First-principles data

Calculations on a neutral Al vacancy in BaAgAlH6 in F-43m (36-atom cell, from the pure elements) with MACE-MPA-0 (machine-learned potential) yield a formation energy of 1.49 eV. Calculations on Cr substituting for Mo (next to 2 Mo, 4 Nb and 2 Ti) in TiNb2Mo5 in I4/mmm (20% Cr) with HSE06 hybrid DFT yield a density of electronic states g(E) within roughly 0.4 eV on either side of the Fermi level of 0.728 states/eV per atom. With DFT-LDA, we obtain for B substituting for P (site 4 of 4) in β-ZnP2 in P21/c (1 in 16) (remark: doubtful: the moment doesn't fit the electron count, so bands are partly filled on this k-mesh) a cell spin magnetic moment of 0.585 μB and a maximum spin magnetic moment on a single atom of 0.163 μB. With r2SCAN meta-GGA, we obtain for a (11-20)-oriented Ti₄InC₂P surface in P-6m2, no. 187 (6.2 Å thick) a theoretical bandgap energy of 0.00 eV. Calculations on a neutral vacant phosphorus site in Nb₄ZnC₂P in P-6m2, no. 187 (32-atom simulation cell, with respect to the elemental phases) with DFT (PBEsol) yield a formation energy of 3.07 eV. Calculations on the (010) surface of BaMnF4 in Cmc21 (7.5 Å film) with HSE06 hybrid DFT (remark: not the ground state) yield a valence band maximum below the vacuum level of 5.98 eV. With HSE06 hybrid DFT, we obtain for a (110)-oriented Ag₈In₃ surface in C2/m, no. 12 (11.2 Å thick) a density of electronic states g(E) within roughly 0.2 eV on either side of the Fermi level of 0.252 states/eV per atom. Calculations on the (11-20) surface of CdInSbS in R3m (6.6 Å film) with MACE-MPA-0+D3(BJ) (machine-learned potential) yield a γ_surf of 0.50 J m⁻². Calculations on a neutral Ga vacancy (site 3 of 3) in In5Ga3P4As4 in Cm (32-atom cell) with r²SCAN+D3(BJ) (remark: doubtful: the moment doesn't fit the electron count, so bands are partly filled on this k-mesh) yield a theoretical largest energy gap near the Fermi level of 0.381 eV and a theoretical E_gap (HOMO-LUMO) of 0.000 eV. With HSE06 hybrid DFT, we obtain for La2Rh3Hg in R-3m a density of electronic states g(E) within roughly 0.4 eV on either side of the Fermi level of 0.479 states/eV per atom. Calculations on vanadium-site germanium (5-fold site) in LiV₃O₈ in P2₁/m, no. 11 (substituted fraction x = 1/12) with DFT-LDA yield a cell spin magnetic moment of 0.984 μB. Calculations on a neutral vacant manganese site (next to 2 Mn and 6 Sb) in Mn₄SnSb₃ in P-6m2, no. 187 (32-atom simulation cell, with respect to the elemental phases) with SevenNet-0 (machine-learned potential) yield a formation energy of 0.34 eV.